{"formula": "a parallel bilayer of H-WTe2 on GaS in AbbA BcB stacking", "case": "sites lettered from the bottom, anions in capitals, strained to a common lattice", "xc": "rev-vdW-DF2", "remark": "not checked against measurements", "valence band edge referenced to the upper vacuum level [eV]": -4.946, "conduction band edge with respect to the vacuum level above the slab [eV]": -3.948}
{"formula": "5-layer stack of InSe in AbbA BccB CaaC BccB CaaC stacking", "case": "sites labeled bottom to top, uppercase for anions and lowercase for cations", "xc": "rev-vdW-DF2 with spin-orbit coupling", "remark": "not checked against measurements", "valence band maximum with respect to the top-side vacuum level, at 0.12 of the Γ→K distance [eV]": -5.563, "proportion of the valence-band-edge state localised in layer 1 from the bottom [%]": 11, "proportion of the valence-band-edge state localised in layer 2 from the bottom [%]": 23, "proportion of the valence-band-edge state localised in layer 3 from the bottom [%]": 29, "proportion of the valence-band-edge state localised in layer 4 from the bottom [%]": 25, "proportion of the valence-band-edge state localised in layer 5 from the bottom [%]": 12}
{"formula": "1L-SnS2 on polar 1L-In2Te3 (α-In2Se3 type)", "case": "SnS2 (2×2) rotated 30° on the six-coordinate face of the polar monolayer (√3×√3), the latter strained to match and polarized away from the interface", "xc": "r²SCAN+rVV10", "remark": "not checked against measurements", "valence band maximum relative to the vacuum above (at 0.40 of the way from Γ to K in the supercell's folded zone) [eV]": -5.618, "proportion of the valence-band-edge state localised in layer 1 from the bottom [%]": 100, "proportion of the valence-band-edge state localised in layer 2 from the bottom [%]": 0.00, "conduction-band minimum (CBM) at Γ in the folded zone, measured from the upper vacuum level [eV]": -5.212, "share of the CBM partial charge density in layer 1 from the bottom [%]": 1, "share of the CBM partial charge density in layer 2 from the bottom [%]": 99}
{"formula": "bilayer of SnSSe (Se-Sn-S from the bottom) on ZrSe2 in AbC BaC stacking", "case": "site order bottom to top, uppercase = anion, coherently strained layers", "xc": "DFT-LDA", "remark": "not checked against measurements; rough, as the gap is nearly or fully closed", "valence band edge referenced to the upper vacuum level [eV]": -5.994, "conduction band edge with respect to the vacuum level above the slab [eV]": -5.859}
{"formula": "parallel bilayer of CdI2-type ZnBr2 on PtSe2 in AbC AbC stacking", "case": "site order bottom to top, uppercase = anion, coherently strained layers", "xc": "DFT-LDA", "remark": "not checked against measurements", "valence band edge referenced to the upper vacuum level [eV]": -5.599, "conduction band edge with respect to the vacuum level above the slab [eV]": -4.213}
{"formula": "single-layer α-In2Se3-structured Ga2Se2Te with atomic planes Se/Ga/Se/Ga/Te from the bottom up", "case": "reversed form, fourfold metal above, in the cell of the polar form with fourfold metal below", "xc": "DFT (PBEsol)", "remark": "not checked against measurements", "valence band edge referenced to the upper vacuum level [eV]": -4.795, "conduction band edge with respect to the vacuum level above the slab [eV]": -3.598}
{"formula": "bilayer of HfSSe (Se-Hf-S from the bottom) on HfSSe (S-Hf-Se from the bottom) in AbC AbC stacking", "case": "sites labeled bottom to top, uppercase for anions and lowercase for cations", "xc": "rev-vdW-DF2 with spin-orbit coupling", "remark": "not checked against measurements", "energy of the valence band top at the Gamma point measured from the vacuum level above [eV]": -5.745, "proportion of the valence-band-edge state localised in layer 1 from the bottom [%]": 50, "proportion of the valence-band-edge state localised in layer 2 from the bottom [%]": 50, "vacuum-aligned CBM at M (top-side vacuum reference) [eV]": -5.241, "share of the CBM partial charge density in layer 1 from the bottom [%]": 50, "share of the CBM partial charge density in layer 2 from the bottom [%]": 50}
{"formula": "α-In2Se3-like In2S3 homobilayer in AcBbA BcCaB registry (bottom layer tetrahedral side up, top layer tetrahedral side down)", "case": "ε_biaxial = -4%, registry given bottom first, anions in caps", "xc": "HSE06 on r²SCAN+rVV10 geometries", "remark": "not checked against measurements; a layer's own planes slip at some shifts, so it may keep its form only by symmetry", "energy of the valence band top at the Gamma point measured from the vacuum level above [eV]": -7.457, "proportion of the valence-band-edge state localised in layer 1 from the bottom [%]": 100, "proportion of the valence-band-edge state localised in layer 2 from the bottom [%]": 0.00, "EC(Γ) − E_vac,top [eV]": -5.620, "share of the CBM partial charge density in layer 1 from the bottom [%]": 49, "share of the CBM partial charge density in layer 2 from the bottom [%]": 51}
{"formula": "4L GaSe (AbbA/BaaB/AbbA/BaaB)", "case": "sites labeled bottom to top, uppercase for anions and lowercase for cations", "xc": "optB86b-vdW", "remark": "not checked against measurements", "valence band edge referenced to the upper vacuum level [eV]": -5.421, "conduction band edge with respect to the vacuum level above the slab [eV]": -4.283}
{"formula": "AbbA BccB-stacked GaSe-type Ga2SSe bilayer, upper layer Se-Ga-Ga-S and lower layer S-Ga-Ga-Se from the bottom", "case": "sites labeled bottom to top, uppercase for anions and lowercase for cations", "xc": "rev-vdW-DF2", "remark": "not checked against measurements", "valence band edge referenced to the upper vacuum level [eV]": -6.036, "conduction band edge with respect to the vacuum level above the slab [eV]": -4.419}
{"formula": "6-layer stack of BN in Ab Ca Ab Bc Ca Ab stacking", "case": "sites labeled bottom to top, uppercase for anions and lowercase for cations", "xc": "optB86b-vdW", "remark": "not checked against measurements", "valence band edge referenced to the upper vacuum level [eV]": -5.477, "conduction band edge with respect to the vacuum level above the slab [eV]": -1.554}
{"formula": "4-layer stack of GaS in AbbA CaaC BccB CbbC stacking", "case": "sites labeled bottom to top, uppercase for anions and lowercase for cations", "xc": "rev-vdW-DF2 with spin-orbit coupling", "remark": "not checked against measurements", "valence band maximum with respect to the top-side vacuum level, at 0.10 of the Γ→K distance [eV]": -5.909, "proportion of the valence-band-edge state localised in layer 1 from the bottom [%]": 15, "proportion of the valence-band-edge state localised in layer 2 from the bottom [%]": 39, "proportion of the valence-band-edge state localised in layer 3 from the bottom [%]": 34, "proportion of the valence-band-edge state localised in layer 4 from the bottom [%]": 12, "EC(Γ) − E_vac,top [eV]": -4.159}
{"formula": "bilayer of H-WSTe (S-W-Te from the bottom) in AbA BcB stacking", "case": "sites labeled bottom to top, uppercase for anions and lowercase for cations", "xc": "optB86b-vdW", "remark": "not checked against measurements; rough, as the gap is nearly or fully closed", "valence band edge referenced to the upper vacuum level [eV]": -3.351, "conduction band edge with respect to the vacuum level above the slab [eV]": -3.205}
{"formula": "bilayer of BiTeI (I-Bi-Te from the bottom) on BiTeI (Te-Bi-I from the bottom) in AbC AbC stacking", "case": "sites labeled bottom to top, uppercase for anions and lowercase for cations", "xc": "rev-vdW-DF2", "remark": "not checked against measurements", "valence band edge referenced to the upper vacuum level [eV]": -5.705, "conduction band edge with respect to the vacuum level above the slab [eV]": -4.288}
{"formula": "ZrS2-supported ZrSSe layer (Se-Zr-S bottom to top) in AbC AbC registry", "case": "site order bottom to top, uppercase = anion, coherently strained layers", "xc": "r²SCAN+rVV10", "remark": "not checked against measurements", "energy of the valence band top at the Gamma point measured from the vacuum level above [eV]": -6.163, "proportion of the valence-band-edge state localised in layer 1 from the bottom [%]": 0.00, "proportion of the valence-band-edge state localised in layer 2 from the bottom [%]": 100, "vacuum-aligned CBM at M (top-side vacuum reference) [eV]": -5.235, "share of the CBM partial charge density in layer 1 from the bottom [%]": 65, "share of the CBM partial charge density in layer 2 from the bottom [%]": 35}
{"formula": "a parallel bilayer of MgCl2 on SnS2 in AbC AbC stacking", "case": "sites lettered from the bottom, anions in capitals, strained to a common lattice", "xc": "rev-vdW-DF2", "remark": "not checked against measurements", "valence band edge referenced to the upper vacuum level [eV]": -6.793, "conduction band edge with respect to the vacuum level above the slab [eV]": -5.306}
{"formula": "AbA–BcB stacking of bilayer WSSe with its S-W-Se sheets in S-to-S contact", "case": "8 GPa out-of-plane compression, bottom-to-top site notation, anions capitalized", "xc": "HSE06 on r²SCAN+rVV10 geometries", "remark": "not checked against measurements", "energy of the valence band top at the Gamma point measured from the vacuum level above [eV]": -4.533, "proportion of the valence-band-edge state localised in layer 1 from the bottom [%]": 46, "proportion of the valence-band-edge state localised in layer 2 from the bottom [%]": 55, "K-point conduction-band minimum (CBM) measured from the upper-surface vacuum level [eV]": -3.519, "share of the CBM partial charge density in layer 1 from the bottom [%]": 100, "share of the CBM partial charge density in layer 2 from the bottom [%]": 0.00}
{"formula": "bilayer of α-In2Se3-type In2Te3 (fourfold side down) in AbBcA CaAbC stacking", "case": "sites labeled bottom to top, uppercase for anions and lowercase for cations", "xc": "r²SCAN+rVV10", "remark": "not checked against measurements; rough, as the gap is nearly or fully closed; a layer's own planes slip at some shifts, so it may keep its form only by symmetry", "valence band edge position EV relative to E_vac above the slab (at 0.29 of the path from Γ to M) [eV]": -5.794, "proportion of the valence-band-edge state localised in layer 1 from the bottom [%]": 0.00, "proportion of the valence-band-edge state localised in layer 2 from the bottom [%]": 100, "vacuum-aligned CBM at M (top-side vacuum reference) [eV]": -5.691, "share of the CBM partial charge density in layer 1 from the bottom [%]": 93, "share of the CBM partial charge density in layer 2 from the bottom [%]": 7}
{"formula": "a bilayer of HfSSe (Se-Hf-S from the bottom) on HfSe2 in AbC AbC stacking", "case": "sites lettered from the bottom, anions in capitals, strained to a common lattice", "xc": "r²SCAN+rVV10", "remark": "not checked against measurements", "energy of the valence band top at the Gamma point measured from the vacuum level above [eV]": -5.757, "proportion of the valence-band-edge state localised in layer 1 from the bottom [%]": 99, "proportion of the valence-band-edge state localised in layer 2 from the bottom [%]": 1, "vacuum-aligned CBM at M (top-side vacuum reference) [eV]": -4.971, "share of the CBM partial charge density in layer 1 from the bottom [%]": 48, "share of the CBM partial charge density in layer 2 from the bottom [%]": 52}
{"formula": "bilayer of GaSe-type Ga2SeTe (Te-Ga-Ga-Se from the bottom) on SnSe2 in AbC AccA stacking", "case": "site order bottom to top, uppercase = anion, coherently strained layers", "xc": "rev-vdW-DF2", "remark": "not checked against measurements; rough, as the gap is nearly or fully closed", "valence band edge referenced to the upper vacuum level [eV]": -5.438, "conduction band edge with respect to the vacuum level above the slab [eV]": -5.438}
{"formula": "a 6-layer stack of WS2 in AbA BcB AbA BcB CaC AbA stacking", "case": "sites lettered from the bottom, anions in capitals", "xc": "rev-vdW-DF2", "remark": "not checked against measurements", "valence band edge referenced to the upper vacuum level [eV]": -5.450, "conduction band edge with respect to the vacuum level above the slab [eV]": -4.420}